NaTl$_{2}$CrCl$_{6}$ in P$\bar{3}$m1, (10$\bar{1}$0) slab, 17.9-Å-thick slab by r2SCAN meta-GGA => E$_{surf}$ 0.10 J/m2
Mg5In4Al in P4/mmm, (110) surface, 6.8 Å film by DFT (PBEsol) => electronic DOS in a window of about ±0.2 eV centered on the Fermi energy 0.492 states/eV per atom
BaScB$_{2}$O$_{6}$ in R$\bar{3}$, neutral Sc antisite on the Ba site (ScBa), periodic cell with 40 atoms by r2SCAN meta-GGA => electronic DOS in a window of about ±0.4 eV centered on the Fermi energy 0.505 states/eV per atom
Tl$_{2}$SeBr$_{6}$ in I4/m by GAM (remark: doubtful: it includes the strain energy of another functional's geometry) => formation enthalpy -0.59 eV per atom
TiPd$_{7}$ in I4/mmm by HSE06 hybrid DFT (remark: doubtful: it includes the strain energy of another functional's geometry) => formation enthalpy -0.48 eV per atom
Y$_{2}$AuZn in Fm$\bar{3}$m, (110) slab, 10.0-Å-thick slab by OFR2 (remark: doubtful: it includes the strain energy of another functional's geometry) => E$_{surf}$ 1.08 J/m2
Cu$_{4}$Zn$_{2}$Sn$_{2}$CSe$_{7}$ in Cm, long dopant–dopant distance by r2SCAN+D3(BJ) (remark: doubtful) => pair interaction energy E$_{int}$ (negative values indicate attraction) -0.103 eV
IrN$_{2}$ in P2$_{1}$/c, Cr on the Ir site (CrIr), 1/16 substitution by HSEsol (remark: doubtful: the moment doesn't fit the electron count, so bands are partly filled on this k-mesh) => computed largest gap near E$_{F}$ 0.624 eV, computed electronic gap between occupied and empty levels 0.000 eV, M$_{tot}$ per cell 2.498 μB, largest atomic spin magnetic moment 2.695 μB